Computed values

1. Ga4Y3 (Cmcm, no. 63): DFT-r2SCAN states at the Fermi level 0.50 per eV per atom
2. CaIr6Si4 (P-6m2): DFT-r2SCAN states at the Fermi level 0.28 per eV per atom
3. GaNi4La (Cmmm, no. 65): DFT-r2SCAN states at the Fermi level 0.38 per eV per atom
4. Ca2Ag3ZnAl4 (P-4m2): DFT-r2SCAN states at the Fermi level 0.40 per eV per atom
5. ZnCoZr2 (P4/mmm, no. 123): DFT-r2SCAN states at the Fermi level 0.50 per eV per atom
6. Al7Ag5Ba (Imm2, no. 44): DFT-r2SCAN states at the Fermi level 0.24 per eV per atom
7. TaCo4B2 (Cmmm): DFT-r2SCAN states at the Fermi level 0.51 per eV per atom
8. TiU2Rb2Se6 (C2/m, no. 12): r²SCAN+rVV10 states at the Fermi level 0.24 per eV per atom